Computed values

According to r2SCAN, NiAl (CsCl prototype) with Al replaced by Mg at the Σ5 [001](310) STGB (solute coverage 1.29 atoms/nm²) (remark: not checked against measurements) has a ΔE_seg, most stable site, referenced to the like site in bulk NiAl (negative for binding) of -0.38 eV.